When the reaction Mo(MeCp)(CO)2(NO) → Mo(MeCp)(CO)(NO)* + CO (Mo(MeCp)(CO)2(NO) = dicarbonyl(methylcyclopentadienyl)(nitrosyl)molybdenum) at a full inhibitor layer of (dimethylamino)trimethylsilane (bound by SiMe3(NMe2) + H* → SiC3H9* + C2H7N; 2.8 per nm²), less one molecule per cell, on amorphous SiO2 with 4.1 OH per nm² (1.45 nm² cell, gas at 10 Pa) is calculated with transition-state theory on HSE06-D3(BJ)//r²SCAN+rVV10 (remark: not checked against measurements; an unconfirmed saddle; one patch of a glass that a learned potential made; the slab has a lower form; with estimated vibrations), the log10 of the net rate per site in s⁻¹, ignoring competing reactions (150 °C) is -15.2, the log10 of the net rate per site in s⁻¹, ignoring competing reactions (250 °C) is -12.7 and the log10 of the net rate per site in s⁻¹, ignoring competing reactions (350 °C) is -11.0.
When the reaction CoCp2 → Co(C5H5)* + C5H5* (CoCp2 = bis(cyclopentadienyl)cobalt) at a full inhibitor layer of acetic acid (bound by AcOH → C2H3O2* + ½ H2; 6.8 per nm²), less one molecule per cell, on bare cobalt(0001) (lateral cell area 1.47 nm², under 10 Pa of gas) is calculated with transition-state theory on rev-vdW-DF2//r²SCAN+rVV10 (remark: not checked against measurements; a structure isn't fully relaxed; from a constrained structure, not a true saddle; its electronic state is in doubt; the final products' energy is unknown; the inhibitors move aside, over an unknown barrier; with estimated vibrations), the log10 of the net rate per site in s⁻¹, ignoring competing reactions (150 °C) is -46.5, the log10 of the net rate per site in s⁻¹, ignoring competing reactions (250 °C) is -37.9 and the log10 of the net rate per site in s⁻¹, ignoring competing reactions (350 °C) is -32.0.
When the reaction Ru(tmm)(CO)3 → Ru(tmm)(CO)2* + CO* (Ru(tmm)(CO)3 = tricarbonyl(trimethylenemethane)ruthenium) at a full inhibitor layer of butanoic acid (bound by nPrCOOH → C4H7O2* + ½ H2; 5.6 per nm²), less one molecule per cell, on bare TiN(100) (1.78 nm² cell, gas at 10 Pa) is calculated with transition-state theory on rev-vdW-DF2//r²SCAN+rVV10 (remark: not checked against measurements; a higher saddle may lie on the way; from a constrained structure, not a true saddle; its electronic state is in doubt; with estimated vibrations), the log10 of the net rate per site in s⁻¹, ignoring competing reactions (150 °C) is -32.3, the log10 of the net rate per site in s⁻¹, ignoring competing reactions (250 °C) is -26.6 and the log10 of the net rate per site in s⁻¹, ignoring competing reactions (350 °C) is -22.7.
We ran transition-state theory on rev-vdW-DF2//r²SCAN+rVV10 on the reaction Ru(C5H5)* + H2 → RuH(C5H5)* + H* (with that H on an atom that held the fragment) on product state of O-H* + RuCp2 → O-Ru(C5H5)* + CpH on amorphous Al2O3 with 7.2 OH per nm² (lateral cell area 1.11 nm², under 10 Pa of gas) (remark: not checked against measurements; a bond of the adsorbed molecule is much longer than in the gas; one patch of a glass that a learned potential made; the product can fall back, so it assumes a further step that takes 1 s; the slab has a lower form) and found that its log10 of the net rate per site in s⁻¹, ignoring competing reactions (150 °C) is -15.3, its log10 of the net rate per site in s⁻¹, ignoring competing reactions (250 °C) is -14.4, its log10 of the net rate per site in s⁻¹, ignoring competing reactions (350 °C) is -13.8 and its log10 of the net rate per site in s⁻¹, ignoring competing reactions (450 °C) is -13.4.
When the reaction Mo(CO)6 → Mo(CO)5* + CO* at a full inhibitor layer of N,N-dimethylaniline (bound by PhNMe2 → C8H10N* + ½ H2; 2.0 per nm²), less one molecule per cell, on bare Mo(110) (1.54 nm² cell, gas at 10 Pa) is calculated with transition-state theory on optB88-vdW//r²SCAN+rVV10 (remark: not checked against measurements; an unconfirmed saddle; the product can fall back, so it assumes a further step that takes 1 s; with estimated vibrations), the log10 of the net rate per site in s⁻¹, ignoring competing reactions (150 °C) is 2.4, the log10 of the net rate per site in s⁻¹, ignoring competing reactions (250 °C) is 2.2 and the log10 of the net rate per site in s⁻¹, ignoring competing reactions (350 °C) is 2.1.
When the reaction Hf(MeCp)2Me2 → C14H19Hf* + H* (by C-H scission; Hf(MeCp)2Me2 = dimethylbis(methylcyclopentadienyl)hafnium) at a full inhibitor layer of butanethiol (bound by BuSH → C4H9S* + ½ H2; 6.1 per nm²), less one molecule per cell, on bare copper(111) (lateral cell area 1.48 nm², under 10 Pa of gas) is calculated with transition-state theory on rev-vdW-DF2//r²SCAN+rVV10 (remark: not checked against measurements; a product has no bond to the surface, and might desorb; an unconfirmed saddle; assumes that the H is carried off; with estimated vibrations), the log10 of the net rate per site in s⁻¹, ignoring competing reactions (150 °C) is -30.7, the log10 of the net rate per site in s⁻¹, ignoring competing reactions (250 °C) is -24.9 and the log10 of the net rate per site in s⁻¹, ignoring competing reactions (350 °C) is -21.0.
When the reaction [C5H7O2]* + Hf(NMe2)4 → NMe2* + [C5H7O2]Hf(NMe2)3* (Hf(NMe2)4 = tetrakis(dimethylamido)hafnium) at a full inhibitor layer of acetylacetone (enol) (bound by Hacac → C5H7O2* + H*; 2.6 per nm²) on bare C54-TiSi2(001) (1.57 nm² cell, gas at 10 Pa) is calculated with transition-state theory on optB88-vdW//r²SCAN+rVV10 (remark: not checked against measurements; from a constrained structure, not a true saddle; other bonds change too; the product can fall back, so it assumes a further step that takes 1 s; the slab has a lower form; with estimated vibrations), the log10 of the net rate per site in s⁻¹, ignoring competing reactions (150 °C) is -20.6.
We ran transition-state theory on rev-vdW-DF2//r²SCAN+rVV10 on the reaction RuCp2 → Ru(C5H5)* + C5H5* (RuCp2 = bis(cyclopentadienyl)ruthenium) on OH-terminated amorphous InGaZnO4 (6.9 OH nm⁻²) (lateral cell area 1.16 nm², under 10 Pa of gas) (remark: this method missed its lab check on sticking probabilities; one patch of a glass that a learned potential made; other bonds change too; the product can fall back, so it assumes a further step that takes 1 s; the saddle may be that of another motion; the slab has a lower form; with estimated vibrations) and found that its log10 of the net rate per site in s⁻¹, ignoring competing reactions (150 °C) is -29.2, its log10 of the net rate per site in s⁻¹, ignoring competing reactions (250 °C) is -26.3, its log10 of the net rate per site in s⁻¹, ignoring competing reactions (350 °C) is -24.3 and its log10 of the net rate per site in s⁻¹, ignoring competing reactions (450 °C) is -22.8.
We ran transition-state theory on optB88-vdW//r²SCAN+rVV10 on the reaction O-H* + Mo(NtBu)2(NMe2)2 → O-Mo(NtBu)2(NMe2)* + HNMe2 (Mo(NtBu)2(NMe2)2 = bis(tert-butylimido)bis(dimethylamido)molybdenum) on amorphous HfO2 with 6.7 OH per nm² (2.39 nm² cell, gas at 10 Pa) (remark: r2SCAN+rVV10 missed its lab check on sticking probabilities; one patch of a glass that a learned potential made) and found that its log10 of the net rate per site in s⁻¹, ignoring competing reactions (150 °C) is 4.2, its log10 of the net rate per site in s⁻¹, ignoring competing reactions (250 °C) is 4.1, its log10 of the net rate per site in s⁻¹, ignoring competing reactions (350 °C) is 4.0 and its log10 of the net rate per site in s⁻¹, ignoring competing reactions (450 °C) is 3.6.
We ran transition-state theory on r²SCAN+rVV10 on the reaction Mo(cht)(CO)2* + H2 → Mo(cht)(CO)2(H2) (which leaves the surface) on AlN(0001), with NH2 on three in four of the top Al atoms and NH3 on the rest, carrying the product of Mo(cht)(CO)3 → Mo(cht)(CO)2* + CO (lateral cell area 1.00 nm², under 10 Pa of gas) (remark: not checked against measurements; a higher saddle may lie on the way; an unconfirmed saddle; the polar slab has an unscreened field) and found that its log10 of the net rate per site in s⁻¹, ignoring competing reactions (150 °C) is -3.6, its log10 of the net rate per site in s⁻¹, ignoring competing reactions (250 °C) is -2.1, its log10 of the net rate per site in s⁻¹, ignoring competing reactions (350 °C) is -1.1 and its log10 of the net rate per site in s⁻¹, ignoring competing reactions (450 °C) is -0.3.
We ran transition-state theory on rev-vdW-DF2//r²SCAN+rVV10 on the reaction Ru(tmm)(CO)3 → Ru(tmm)(CO)2* + CO* (Ru(tmm)(CO)3 = tricarbonyl(trimethylenemethane)ruthenium) at a full inhibitor layer of (tert-butyl)(dimethylamino)dimethylsilane (bound by SiMe2(tBu)(NMe2) → SiC8H20N* + ½ H2; 1.9 per nm²) on bare ruthenium(0001) (lateral cell area 1.57 nm², under 10 Pa of gas) (remark: not checked against measurements; from a constrained structure, not a true saddle; the inhibitors move aside, over an unknown barrier; the rate leaves out the wait in a deeper state, so may be far too fast; the top may be a constrained point on the way into the layer; with estimated vibrations) and found that its log10 of the net rate per site in s⁻¹, ignoring competing reactions (150 °C) is -16.1, its log10 of the net rate per site in s⁻¹, ignoring competing reactions (250 °C) is -13.4 and its log10 of the net rate per site in s⁻¹, ignoring competing reactions (350 °C) is -11.5.
We ran transition-state theory on rev-vdW-DF2//r²SCAN+rVV10 on the reaction HfCpCl3 → Hf(C5H5)Cl2* + Cl* (HfCpCl3 = trichloro(cyclopentadienyl)hafnium) at a full inhibitor layer of aniline (bound by aniline → C6H6N* + ½ H2; 2.7 per nm²) on bare W(110) (1.48 nm² cell, gas at 10 Pa) (remark: not checked against measurements; from a constrained structure, not a true saddle; the product can fall back, so it assumes a further step that takes 1 s; the top may be a constrained point on the way into the layer; with estimated vibrations) and found that its log10 of the net rate per site in s⁻¹, ignoring competing reactions (150 °C) is -7.5, its log10 of the net rate per site in s⁻¹, ignoring competing reactions (250 °C) is -8.9 and its log10 of the net rate per site in s⁻¹, ignoring competing reactions (350 °C) is -9.8.
When the reaction O-H* + Ru(PhEt)(Et-chd) → O-Ru(PhEt)(Et-chd·H)* (Ru(PhEt)(Et-chd) = (1-ethyl-1,4-cyclohexadiene)(ethylbenzene)ruthenium) on SiC (4H polytype, (0001) surface, one OH bound to each top Si) (lateral cell area 0.98 nm², under 10 Pa of gas) is calculated with transition-state theory on optB88-vdW//r²SCAN+rVV10 (remark: r2SCAN+rVV10 missed its lab check on sticking probabilities; a lower path may exist; crowded by its periodic images; on the hexagonally stacked one of this polytype's two terraces; the product can fall back, so it assumes a further step that takes 1 s), the log10 of the net rate per site in s⁻¹, ignoring competing reactions (150 °C) is -17.3, the log10 of the net rate per site in s⁻¹, ignoring competing reactions (250 °C) is -16.9, the log10 of the net rate per site in s⁻¹, ignoring competing reactions (350 °C) is -16.6 and the log10 of the net rate per site in s⁻¹, ignoring competing reactions (450 °C) is -16.4.
We ran transition-state theory on r²SCAN+rVV10 on the reaction RuH(PhEt)* + H2 → RuH(H2)* + PhEt on Si(100)-(2×1), with one H on each dimer atom, carrying the product of Ru(PhEt)(Et-chd) → Ru(PhEt)* + Et-chd (lateral cell area 1.18 nm², under 10 Pa of gas) (remark: not checked against measurements; a lower path may exist; the adsorbed product is no minimum; the precursor's own reaction is doubtful; the products lie above the transition state) and found that its log10 of the net rate per site in s⁻¹, ignoring competing reactions (150 °C) is -12.5, its log10 of the net rate per site in s⁻¹, ignoring competing reactions (250 °C) is -8.6, its log10 of the net rate per site in s⁻¹, ignoring competing reactions (350 °C) is -6.1 and its log10 of the net rate per site in s⁻¹, ignoring competing reactions (450 °C) is -4.4.
When the reaction MoOCl4 → MoCl4* + O* on TiC (100), bare (lateral cell area 1.21 nm², under 10 Pa of gas) is calculated with transition-state theory on r²SCAN+rVV10 (remark: this method missed its lab check on sticking probabilities; with estimated vibrations), the log10 of the net rate per site in s⁻¹, ignoring competing reactions (150 °C) is -8.1, the log10 of the net rate per site in s⁻¹, ignoring competing reactions (250 °C) is -4.1, the log10 of the net rate per site in s⁻¹, ignoring competing reactions (350 °C) is -1.4 and the log10 of the net rate per site in s⁻¹, ignoring competing reactions (450 °C) is 0.6.
When the reaction Hf(NMe2)4 → C8H23HfN4* + H* (by C-H scission; Hf(NMe2)4 = tetrakis(dimethylamido)hafnium) at a full inhibitor layer of butanal (bound by butanal → C4H7O* + ½ H2; 5.4 per nm²), less one molecule per cell, on bare platinum(111) (lateral cell area 1.67 nm², under 10 Pa of gas) is calculated with transition-state theory on rev-vdW-DF2//r²SCAN+rVV10 (remark: not checked against measurements; a product has no bond to the surface, and might desorb; assumes that the H is carried off; the reference layer relaxed to a lower form; with estimated vibrations), the log10 of the net rate per site in s⁻¹, ignoring competing reactions (150 °C) is -11.0, the log10 of the net rate per site in s⁻¹, ignoring competing reactions (250 °C) is -10.1 and the log10 of the net rate per site in s⁻¹, ignoring competing reactions (350 °C) is -9.4.